1. KTlPb2Cl6 (R3), (10-10) biaxial strain, ε∥ = +3%, ε⊥ = 0: r2SCAN meta-GGA (remark: without LO-TO splitting) highest Γ-point phonon frequency 225 cm-1
2. Zn4TeSe3 (Pm-3m): PET-OMat-S (machine-learned potential) incompressibility 52 GPa
3. TiPdAl (P-62m): MACE-MPA-0 (machine-learned potential) average volume per atom 15.8 Å^3/atom
4. HfTiInAl (P4mm): HSE06 hybrid DFT frequency of the lowest Γ-point optical mode (negative values denote imaginary frequencies) 94.39 cm-1
5. V4CN (C2/m): r2SCAN meta-GGA E_f -0.83 eV per atom
6. CuAuCdGeTe4 (I-4), on the lattice of CuAuCdSiTe4: DFT (PBEsol) frequency of the lowest Γ-point optical mode (negative values denote imaginary frequencies) 23.47 cm-1
7. BaLuO6Br (P312), under 3 GPa: r2SCAN+D3(BJ)-ATM (remark: without LO-TO splitting) highest Γ-point phonon frequency 656 cm-1
8. SnSiSe3 (R-3): DFT (PBEsol) arithmetic mean of the Voigt and Reuss shear moduli 18.96 GPa, aggregate Young's modulus Y (VRH) 49.42 GPa, elastic stiffness constant C11 94.35 GPa, elastic stiffness constant C12 49.76 GPa, elastic stiffness constant C13 30.17 GPa, elastic stiffness constant C33 34.77 GPa